Calculated properties

When triclinic SrAg2InF8 (P-1) is calculated with r²SCAN, the number of 2p electrons per fluorine atom in filled states is 5.7 and the normalized first moment of the occupied F 2p projected density of states about the VBM is -3.60 eV. When orthorhombic VS (Cmcm) is calculated with r²SCAN, the B/G is 1.47, the longitudinal sound velocity is 6.49 km s⁻¹, the transverse wave speed cT is 3.88 km s⁻¹, the average elastic wave velocity vm is 4.29 km s⁻¹, the Debye temperature θD is 511 K and the minimum lattice thermal conductivity κ_min is 1.3 W/(m K). When monoclinic K2MgHfS4 (P2/m) is calculated with r²SCAN, the m*_DOS (electrons) is 1.3 m_0, the conduction-band effective DOS at 300 K is 3.7e+19 cm⁻³, the E_CB2 − E_CB1 is 1.43 eV, the hole effective mass mp* is 1.2 m_0, the hole density-of-states effective mass is 3.0 m_0 and the effective density of states in the valence band at 300 K is 1.3e+20 cm⁻³. We ran r²SCAN on LaHg2 (P6/mmm) and found that its electric field gradient (EFG) Vzz at lanthanum nuclei is 6.22 ×10²¹ V/m², its (Vxx − Vyy)/Vzz at the La site is 0.00, its magnitude of CQ(La) is 31.0 MHz and its highest nuclear quadrupole resonance frequency of lanthanum is 6.64 MHz.